{"compound": "orthorhombic InZn₆Cu₆", "space_group": "Immm, orthorhombic", "method": "r²SCAN", "In 5p PDOS per atom integrated over occupied states": 3.2, "centre of gravity of the occupied In 5p states with respect to the Fermi energy [eV]": -3.57}
{"compound": "monoclinic WNb₂Se₆", "space_group": "C2/m, monoclinic", "method": "r2SCAN+rVV10", "Nb 4d PDOS per atom integrated over occupied states": 4.1, "W 5d PDOS per atom integrated over occupied states": 5.0, "centre of gravity of the occupied W 5d states with respect to the Fermi energy [eV]": -2.90, "Se 4p PDOS per atom integrated over occupied states": 4.3, "centre of gravity of the occupied Se 4p states with respect to the Fermi energy [eV]": -3.26}
{"compound": "cubic Ir₂CuTe₄", "space_group": "Fd3̄m, cubic", "method": "r²SCAN", "Te 5p PDOS per atom integrated over occupied states": 4.2, "centre of gravity of the occupied Te 5p states with respect to the Fermi energy [eV]": -3.78}
{"compound": "monoclinic U₂Rb₃Ge₂O₁₁", "space_group": "P2₁/c, monoclinic", "method": "r2SCAN+U", "Ge 4s PDOS per atom integrated over occupied states": 0.6, "VBM-referenced center of mass of the occupied Ge 4s partial DOS [eV]": -7.92, "Ge 4p PDOS per atom integrated over occupied states": 1.0, "VBM-referenced center of mass of the occupied Ge 4p partial DOS [eV]": -4.87, "O 2p PDOS per atom integrated over occupied states": 4.8, "VBM-referenced center of mass of the occupied O 2p partial DOS [eV]": -3.08}
{"compound": "EuNb2O6", "space_group": "Pnma", "method": "r²SCAN", "Eu 5d PDOS per atom integrated over occupied states": 0.9, "VBM-referenced center of mass of the occupied Eu 5d partial DOS [eV]": -5.89, "Eu 4f PDOS per atom integrated over occupied states": 6.7, "VBM-referenced center of mass of the occupied Eu 4f partial DOS [eV]": -0.29, "Nb 4d PDOS per atom integrated over occupied states": 2.5, "VBM-referenced center of mass of the occupied Nb 4d partial DOS [eV]": -6.68}
{"compound": "monoclinic EuLiBO₃", "space_group": "C2/m, monoclinic", "method": "r²SCAN", "Eu 5d PDOS per atom integrated over occupied states": 0.9, "centre of gravity of the occupied Eu 5d states with respect to the Fermi energy [eV]": -7.02, "Eu 4f PDOS per atom integrated over occupied states": 7.0, "centre of gravity of the occupied Eu 4f states with respect to the Fermi energy [eV]": -0.34, "B 2p PDOS per atom integrated over occupied states": 1.1, "centre of gravity of the occupied B 2p states with respect to the Fermi energy [eV]": -8.60}
{"compound": "Pd7SnSb2As2", "space_group": "I4/mmm", "method": "r²SCAN", "As 4p PDOS per atom integrated over occupied states": 3.4, "centre of gravity of the occupied As 4p states with respect to the Fermi energy [eV]": -3.75}
{"compound": "monoclinic SnHf₃O₈", "space_group": "P2, monoclinic", "method": "r²SCAN", "O 2p PDOS per atom integrated over occupied states": 5.0, "VBM-referenced center of mass of the occupied O 2p partial DOS [eV]": -1.99}
{"compound": "orthorhombic PdLa₅Ge₂", "space_group": "Pbam, orthorhombic", "method": "r²SCAN", "Ge 4s PDOS per atom integrated over occupied states": 1.4, "centre of gravity of the occupied Ge 4s states with respect to the Fermi energy [eV]": -7.78, "Ge 4p PDOS per atom integrated over occupied states": 3.0, "centre of gravity of the occupied Ge 4p states with respect to the Fermi energy [eV]": -1.60}
{"compound": "trigonal La₂ON", "space_group": "P3̄m1, trigonal", "method": "r²SCAN", "N 2p PDOS per atom integrated over occupied states": 3.9, "centre of gravity of the occupied N 2p states with respect to the Fermi energy [eV]": -2.94}
{"compound": "hexagonal Sn₃PtPd₂Y₃", "space_group": "P6̄2m, hexagonal", "method": "r²SCAN", "Sn 5s PDOS per atom integrated over occupied states": 1.3, "centre of gravity of the occupied Sn 5s states with respect to the Fermi energy [eV]": -7.90, "Sn 5p PDOS per atom integrated over occupied states": 2.9, "centre of gravity of the occupied Sn 5p states with respect to the Fermi energy [eV]": -2.97}
{"compound": "Pd2Au6Bi", "space_group": "C2/m", "method": "r²SCAN", "Bi 6p PDOS per atom integrated over occupied states": 3.1, "centre of gravity of the occupied Bi 6p states with respect to the Fermi energy [eV]": -4.30}
{"compound": "cubic NiMnV₆", "space_group": "Pm3̄, cubic", "method": "r²SCAN", "V 3d PDOS per atom integrated over occupied states": 4.0, "centre of gravity of the occupied V 3d states with respect to the Fermi energy [eV]": -1.66, "Mn 3d PDOS per atom integrated over occupied states": 5.8, "centre of gravity of the occupied Mn 3d states with respect to the Fermi energy [eV]": -2.20, "Ni 3d PDOS per atom integrated over occupied states": 8.7, "centre of gravity of the occupied Ni 3d states with respect to the Fermi energy [eV]": -2.62}
{"compound": "NdIrP", "space_group": "I41md", "method": "r²SCAN", "Nd 5d PDOS per atom integrated over occupied states": 2.1, "centre of gravity of the occupied Nd 5d states with respect to the Fermi energy [eV]": -2.95, "Ir 5d PDOS per atom integrated over occupied states": 8.1, "centre of gravity of the occupied Ir 5d states with respect to the Fermi energy [eV]": -2.87, "P 3p PDOS per atom integrated over occupied states": 3.6, "centre of gravity of the occupied P 3p states with respect to the Fermi energy [eV]": -4.20}
{"compound": "monoclinic ordered W₀.₅Mo₀.₅Si₂", "space_group": "C2/m, monoclinic", "method": "r²SCAN", "W 5d PDOS per atom integrated over occupied states": 5.5, "centre of gravity of the occupied W 5d states with respect to the Fermi energy [eV]": -3.33, "Mo 4d PDOS per atom integrated over occupied states": 5.7, "centre of gravity of the occupied Mo 4d states with respect to the Fermi energy [eV]": -3.21, "Si 3p PDOS per atom integrated over occupied states": 2.7, "centre of gravity of the occupied Si 3p states with respect to the Fermi energy [eV]": -4.99}
{"compound": "Ti3NbPd2", "space_group": "P4/mmm", "method": "r²SCAN", "Ti 3d PDOS per atom integrated over occupied states": 2.8, "centre of gravity of the occupied Ti 3d states with respect to the Fermi energy [eV]": -1.73, "Nb 4d PDOS per atom integrated over occupied states": 4.5, "centre of gravity of the occupied Nb 4d states with respect to the Fermi energy [eV]": -1.56, "Pd 4d PDOS per atom integrated over occupied states": 9.2, "centre of gravity of the occupied Pd 4d states with respect to the Fermi energy [eV]": -4.06}
{"compound": "orthorhombic PtPdMo", "space_group": "Pmmm, orthorhombic", "method": "r²SCAN", "Mo 4d PDOS per atom integrated over occupied states": 5.1, "centre of gravity of the occupied Mo 4d states with respect to the Fermi energy [eV]": -2.94, "Pd 4d PDOS per atom integrated over occupied states": 9.1, "centre of gravity of the occupied Pd 4d states with respect to the Fermi energy [eV]": -3.69, "Pt 5d PDOS per atom integrated over occupied states": 8.8, "centre of gravity of the occupied Pt 5d states with respect to the Fermi energy [eV]": -4.03}
{"compound": "trigonal Ti₂YBa₃O₉", "space_group": "P3̄m1, trigonal", "method": "r²SCAN", "O 2p PDOS per atom integrated over occupied states": 5.0, "centre of gravity of the occupied O 2p states with respect to the Fermi energy [eV]": -1.81}
{"compound": "tetragonal AlOs₂V₂", "space_group": "I4/mmm, tetragonal", "method": "r²SCAN", "V 3d PDOS per atom integrated over occupied states": 3.9, "centre of gravity of the occupied V 3d states with respect to the Fermi energy [eV]": -2.37, "Os 5d PDOS per atom integrated over occupied states": 7.1, "centre of gravity of the occupied Os 5d states with respect to the Fermi energy [eV]": -3.28, "Al 3p PDOS per atom integrated over occupied states": 2.3, "centre of gravity of the occupied Al 3p states with respect to the Fermi energy [eV]": -4.52}
{"compound": "tetragonal PdMnY₂C", "space_group": "P4/mmm, tetragonal", "method": "r²SCAN", "Y 4d PDOS per atom integrated over occupied states": 2.0, "centre of gravity of the occupied Y 4d states with respect to the Fermi energy [eV]": -2.21, "Mn 3d PDOS per atom integrated over occupied states": 5.5, "centre of gravity of the occupied Mn 3d states with respect to the Fermi energy [eV]": -2.70, "Pd 4d PDOS per atom integrated over occupied states": 9.3, "centre of gravity of the occupied Pd 4d states with respect to the Fermi energy [eV]": -2.90}
{"compound": "triclinic PdTeIBr", "space_group": "P1̄, triclinic", "method": "r2SCAN+rVV10", "I 5p PDOS per atom integrated over occupied states": 5.2, "VBM-referenced center of mass of the occupied I 5p partial DOS [eV]": -2.71, "Br 4p PDOS per atom integrated over occupied states": 5.3, "VBM-referenced center of mass of the occupied Br 4p partial DOS [eV]": -2.49}
{"compound": "trigonal Pu₂AgRb₃O₉", "space_group": "P3̄m1, trigonal", "method": "r2SCAN+U", "Pu 5f PDOS per atom integrated over occupied states": 4.7, "VBM-referenced center of mass of the occupied Pu 5f partial DOS [eV]": -2.37, "O 2p PDOS per atom integrated over occupied states": 4.6, "VBM-referenced center of mass of the occupied O 2p partial DOS [eV]": -2.48}
{"compound": "rhombohedral FeMg₂BiO₆", "space_group": "R3, rhombohedral", "method": "r2SCAN+U", "O 2p PDOS per atom integrated over occupied states": 5.2, "VBM-referenced center of mass of the occupied O 2p partial DOS [eV]": -2.24}
{"compound": "orthorhombic WV", "space_group": "Cmmm, orthorhombic", "method": "r²SCAN", "V 3d PDOS per atom integrated over occupied states": 3.9, "centre of gravity of the occupied V 3d states with respect to the Fermi energy [eV]": -1.46, "W 5d PDOS per atom integrated over occupied states": 5.0, "centre of gravity of the occupied W 5d states with respect to the Fermi energy [eV]": -2.43}